At the r2SCAN+rVV10 level, the etch step (*O)2Si(OH)2 + H2O(g) + H2O(g) → (*O)Si(OH)3 + *OH + H2O(g) (H2O breaking the Si-O back bond, with a second H2O as the proton's relay; once the site has reacted with 1 H2O) on amorphous SiO2 slab terminated with OH at an areal density of 4.1 nm⁻² (Si center with Si-O distances of 1.61, 1.63, 1.63 and 1.63 Å before reaction, 1.63 Å bond cleaved, 1.45 nm² simulation cell) (remark: one patch of a glass that a learned potential made; one site of one small amorphous model; the surface is metastable, as it has a lower form) shows an interatomic distance between the newly bonded Si and O atoms in the product of 1.63 Å and an interatomic distance between the newly bonded O and H atoms in the product of 0.98 Å.
At the r2SCAN level, an O atom (bonded to 2 In and 1 Zn; 2.39 Å from the defect) at interstitial H (charge -1; as H on metal; nearest metals Zn at 1.7 Å, In at 1.8 Å, In at 2.4 Å, In at 3.1 Å and Zn at 3.6 Å) in amorphous In-Ga-Zn oxide (In:Ga:Zn = 2:1:2) (remark: such values missed their lab check; a learned potential made the glass; usually not the lowest form at this charge) shows a ¹⁷O quadrupolar coupling constant C_Q of 4.02 MHz and an asymmetry ηQ of the quadrupole coupling tensor of 0.20.
At the RPA@PBEsol//r2SCAN+rVV10 level, EtOH adsorbed on hydroxylated monoclinic HfO2(-111), with 2.3 terminal OH and 2.3 bridging OH per nm² (not dissociated, surface concentration 0.76E14 cm-2) (remark: not checked against measurements) shows a ΔE_ads (negative means binding) of -1.34 eV.
According to PBEsol, the band of the rock of SiH3 bonded to Ge (2 modes per cell) at the reacting site after the step SiH3CH3(g) → SiH3* + CH3* (at neighbouring atoms of two dimers in one row (bare Ge and bare Ge)) on otherwise hydrogen-saturated 2×1 silicon (001) surface (simulation cell of 2.4 nm²) (remark: not checked against measurements; the product may have lower forms; rough, from few k-points) has a sum of the two in-plane components of the infrared intensity per cell of 14 km/mol.
At the B2GP-PLYP-D3(BJ)//ωB97X-D3(BJ) level, Si2H5(NiPr2)(g) dissociating to SiH2(NiPr2)(g) and SiH3(g) (parent molecule: (diisopropylamino)disilane) (remark: not checked against measurements) shows a 0 K bond dissociation energy of 3.09 eV.
According to transition-state theory on rev-vdW-DF2//r2SCAN+rVV10, the reaction Hf(OtBu)4 → Hf(OtBu)3* + OtBu* (Hf(OtBu)4 = tetrakis(tert-butoxo)hafnium) on hydroxylated monoclinic ZrO2 (-111) surface with a bridging OH density of 4.5 nm⁻² (10 Pa gas pressure, 1.33 nm² cell) (remark: this method missed its lab check on sticking probabilities; a lower path may exist; crowded by its periodic images; includes a rearrangement of the surface; the product can fall back, so it assumes a further step that takes 1 s; the saddle may be that of another motion; with estimated vibrations) has a base-10 logarithm of the per-site net rate in s⁻¹ at 150 °C, assuming no competing reactions of -6.2, a base-10 logarithm of the per-site net rate in s⁻¹ at 250 °C, assuming no competing reactions of -7.3, a base-10 logarithm of the per-site net rate in s⁻¹ at 350 °C, assuming no competing reactions of -9.4 and a base-10 logarithm of the per-site net rate in s⁻¹ at 450 °C, assuming no competing reactions of -10.9.
At the CCSD(T)//ωB97X-D3(BJ) level, the gas-phase dissociative electron attachment e⁻ + SiH2(NMe3) → SiH2⁻ + NMe3 (remark: not checked against measurements) shows a 0 K thermochemical threshold energy of 0.35 eV.
At the rev-vdW-DF2 level, the reaction SiCl2* → SiCl* + Cl* on Ru/Si-terminated CsCl-type RuSi(110) (remark: this method missed its lab check) shows an intrinsic activation energy of the surface step, from the adsorbed reactant of 0.55 eV and an apparent activation energy relative to the gas-phase reactant of -1.99 eV.